PBEsol on HSE06 geometries predicts that W on Hf's site next to Y on Hf's site in HfZrO4 (space group Pc) (polar orthorhombic phase, Hf and Zr in alternate (001) planes, charge -1, spin 1, about C1 symmetry, nucleus: Zr with 7 O at 2.05 to 2.24 Å, 3.43 Å from the atom with the most spin) (remark: hardly checked against measurements for such a metal; the isotropic part is numerically unsure by about 3 MHz; the isotropic part lacks core polarization) has an isotropic ⁹¹Zr hyperfine coupling a of -9.49 MHz. HSE06 predicts that Zr on Si's site next to Zr on Si's site in alpha-quartz SiO2 (space group P3221) (charge -1, spin 1/2, about C1 symmetry, nucleus: Zr with 4 O at 1.93 to 1.97 Å, part of the defect, 3.06 Å from the atom with the most spin) (remark: hardly checked against measurements for such a metal; a lower, rearranged state exists; much of the isotropic part may be the PAW potential's error; the isotropic part is numerically unsure by about 3 MHz; the orbital term is left out, and may be large; the isotropic part lacks core polarization) has an isotropic ⁹¹Zr hyperfine coupling a of -85.8 MHz.